DFT results

## W3Mo3Pt2 (#115)
PET-OMat-S (machine-learned potential) results
remark: without LO-TO splitting
highest zone-center phonon: 209 cm⁻¹

## Sc4Pt3 (#166)
GGA-PBEsol results
volume: 19.0 Å³ per atom

## SnSi3 (#156), at p = 2 GPa
HSE06 results
calculated band gap: 0.45 eV

## CdIr2Sn2 (#164), +3% biaxial strain parallel to (0001)
GGA-PBEsol results
remark: without LO-TO splitting
highest zone-center phonon: 213 cm⁻¹